Computed values

* GaP/AlₓGa₁₋ₓP (x = 0.9375) interface, pseudomorphic on Al₀.₉₃₇₅Ga₀.₀₆₂₅P(001): HSE06 with spin–orbit coupling CBO (second layer − the first layer) -0.497 eV, VBO (first layer − the second layer) 0.593 eV, calculated bandgap of the first layer 2.152 eV, calculated bandgap of the second layer 2.248 eV
* P4/mmm TaRu(101) on Cmc21 WP2(010): r2SCAN+rVV10 interface separation energy 2.96 J m⁻², shortest nearest-neighbor distance across the interface 2.28 Å, Φ(film) − Φ(substrate) -0.32 eV
* F as an interstitial at the interface of CoSi2(001) on Si0.5Ge0.5(001), 0.81×10¹⁴ per cm²: r2SCAN meta-GGA (remark: another sort of site lies lower; an idealized interface; this method failed its lab check) electron Schottky barrier height shift, doped minus undoped -0.02 eV
* monoclinic Ta₂Se₃(101̄)/orthorhombic SrCaSi(100) stack: r2SCAN+rVV10 shortest nearest-neighbor distance across the interface 2.97 Å, interface dipole potential step ΔV 2.26 eV
* a-SiO₂/largely crystalline HfO₂ with a dipole layer of mixed oxide, 75% Mg plus 25% Y: r2SCAN with HSE06's opening (remark: a learned potential made the glass) calculated band gap Eg of the slab 4.920 eV
* Pt(001)/baryte-structured BaSO₄(001) interface: r2SCAN+rVV10 (remark: this method failed a lab check: a work of adhesion's change between two substrates) work of interfacial separation per unit area 0.63 J m⁻², work of adhesion (limited to the metal's work of cohesion) 0.63 J m⁻², Young's contact angle 139 degrees
* film of cubic MgCu₂(111) on cubic GeTe(111): r2SCAN+rVV10 with HSE06 band edges (remark: this method failed a lab check: a barrier's change between two metals on one substrate) electron barrier height 0.37 eV, hole barrier height -0.09 eV
* film of cubic Cu(100) on tetragonal AgIn₅Se₈(001): r2SCAN+rVV10 with HSE06 band edges (remark: this method failed a lab check: a barrier's change between two metals on one substrate) electron barrier height 0.24 eV, hole barrier height 0.94 eV
* Fm-3m NdS(100) on Pmc21 ScAlN2(110) [wurtzite (10-10)]: r2SCAN+rVV10 with HSE06 band edges (remark: this method failed a lab check: a barrier's change between two metals on one substrate; 4f levels left out) electron barrier height 1.32 eV, hole barrier height 2.89 eV
* Ho/GaSb(100) Schottky contact: r2SCAN with HSE06 band edges (remark: this method failed a lab check: a barrier's change between two contacts on one III–V crystal; this method failed a lab check: a barrier's change between two nitrides or other such compounds on Si or Ge; 4f levels left out) electron barrier height 0.15 eV, hole barrier height 0.39 eV
* Mg₅Ga₂/3C-SiC(100) Schottky contact: r2SCAN meta-GGA energy per unit interface area 2.03 J m⁻²
* hexagonal MoP(101̄1)/tetragonal BaTiO₃(100) stack: r2SCAN+rVV10 shortest nearest-neighbor distance across the interface 2.12 Å, interface dipole potential step ΔV -0.19 eV
* Ag₃Ni deposited on a-HfO₂: r2SCAN with HSE06 band edges (remark: a learned potential made the glass; doubtful) hole barrier height 3.727 eV
* Mo0.5W0.5S2 on MoS2: r2SCAN+rVV10 with HSE06 band edges CBO (top layer − the bottom layer) 0.162 eV
* bilayer with PtSeTe on top of ZrSSe: r2SCAN+rVV10 with HSE06 band edges (remark: unreliable, as it has next to no gap) CBO (top layer − the bottom layer) 0.964 eV
* hexagonal K₃P(101̄0)/cubic CaF₂(111) stack: r2SCAN+rVV10 interface separation energy 0.16 J m⁻², shortest nearest-neighbor distance across the interface 2.53 Å, interface dipole potential step ΔV -0.19 eV
* NiAl(110)/Hf-ended orthorhombic perovskite-structured SrHfO₃(101) interface: r2SCAN+rVV10 interfacial distance 2.09 Å
* tetragonal Rb₂HgO₂(001) on a cubic InSb(100) substrate: r2SCAN+rVV10 with HSE06 band edges VBO (film − the substrate) -0.05 eV, CBO (film − the substrate) 3.26 eV
* Ni(111)/orthorhombic perovskite-structured CaZrO₃(001) interface: r2SCAN+rVV10 interfacial distance 1.72 Å
* P213 CoSi(110) on I-42d CuGaS2(110): r2SCAN+rVV10 with HSE06 band edges (remark: this method failed a lab check: a barrier's change between two metals on one substrate) electron barrier height 1.03 eV, hole barrier height 1.16 eV
* film of trigonal Ag₂F(101̄0) on orthorhombic Sb₂Se₃(100): r2SCAN+rVV10 with HSE06 band edges (remark: this method failed a lab check: a barrier's change between two metals on one substrate) electron barrier height 0.23 eV, hole barrier height 1.11 eV
* NiSi(212)/Si(001) interface with Bi substituted for Si, at a coverage of 0.56 × 10¹⁴ atoms cm⁻²: r2SCAN meta-GGA (remark: an idealized interface; this method failed its lab check) electron Schottky barrier height shift, doped minus undoped -0.06 eV
* tetragonal BaSe₃(101) on a monoclinic Bi₂Se₃O₁₀(100) substrate: r2SCAN+rVV10 with HSE06 band edges VBO (film − the substrate) 3.85 eV
* Pt₂Si/Si(111) Schottky contact, with Se segregation: r2SCAN meta-GGA energy per unit interface area 0.43 J m⁻²